Simulation summary

| Formula | Symmetry | Functional | Result |
|---|---|---|---|
| rhombohedral Ba7Nb(BO3)6 | R-3, #148 | r2SCAN meta-GGA | mean on site force constant (Ba) 102 N/m; mean on site force constant (Nb) 394 N/m; mean on site force constant (B) 589 N/m; mean on site force constant (O) 277 N/m |
| hexagonal YNiP | P63/mmc, #194 | r2SCAN meta-GGA | mean on site force constant (Y) 112 N/m; mean on site force constant (Ni) 134 N/m; mean on site force constant (P) 167 N/m |
| ScMoO4 | Pbcn | r2SCAN+U | mean on site force constant (Sc) 202 N/m; mean on site force constant (Mo) 492 N/m; mean on site force constant (O) 205 N/m |
| tetragonal BeGeSb2 | I-42d, #122 | r2SCAN+rVV10 | mean on site force constant (Be) 116 N/m; mean on site force constant (Ge) 164 N/m; mean on site force constant (Sb) 156 N/m |
| kononovite (NaMg(SO4)F) | - | r2SCAN meta-GGA | mean on site force constant (Na) 52 N/m; mean on site force constant (Mg) 191 N/m; mean on site force constant (S) 1259 N/m; mean on site force constant (O) 367 N/m; mean on site force constant (F) 152 N/m |
| triclinic Rb4CuSi2O7 | P-1, #2 | r2SCAN meta-GGA | mean on site force constant (Rb) 42 N/m; mean on site force constant (Cu) 237 N/m; mean on site force constant (Si) 720 N/m; mean on site force constant (O) 265 N/m |
| cubic manganese(IV) oxide (MnO2) | Fd-3m, #227 | r2SCAN+U | mean on site force constant (Mn) 465 N/m; mean on site force constant (O) 249 N/m |
| ZnInF6 | R-3 | r2SCAN meta-GGA | mean on site force constant (Zn) 281 N/m; mean on site force constant (In) 271 N/m; mean on site force constant (F) 104 N/m |
| half-Heusler TiNiGe | F-43m, #216 | r2SCAN meta-GGA | mean on site force constant (Ti) 187 N/m; mean on site force constant (Ni) 190 N/m; mean on site force constant (Ge) 178 N/m |
| RbNF6 | R-3 | r2SCAN meta-GGA | mean on site force constant (Rb) 32 N/m; mean on site force constant (N) 315 N/m; mean on site force constant (F) 151 N/m |
| CsEuBr3 | Pnma | r2SCAN+rVV10 | mean on site force constant (Cs) 21 N/m; mean on site force constant (Eu) 86 N/m; mean on site force constant (Br) 41 N/m |
| monoclinic CaFeO2Cl | C2/m, #12 | r2SCAN+U | mean on site force constant (Ca) 112 N/m; mean on site force constant (Fe) 283 N/m; mean on site force constant (O) 194 N/m; mean on site force constant (Cl) 50 N/m |
| orthorhombic Ti3C2N | Immm, #71 | r2SCAN meta-GGA | mean on site force constant (Ti) 259 N/m; mean on site force constant (C) 265 N/m; mean on site force constant (N) 226 N/m |
| monoclinic Cd(H2PO4)2·2H2O | P21/c, #14 | r2SCAN+rVV10 | mean on site force constant (Cd) 148 N/m; mean on site force constant (H) 220 N/m; mean on site force constant (P) 1047 N/m; mean on site force constant (O) 435 N/m |
| cubic LaCu3Fe4O12 | Im-3, #204 | r2SCAN+U | mean on site force constant (La) 199 N/m; mean on site force constant (Cu) 353 N/m; mean on site force constant (Fe) 223 N/m; mean on site force constant (O) 198 N/m |
| rhombohedral ZnNiFe4O8 | R3m, #160 | r2SCAN+U | mean on site force constant (Zn) 175 N/m; mean on site force constant (Ni) 216 N/m; mean on site force constant (Fe) 257 N/m; mean on site force constant (O) 204 N/m |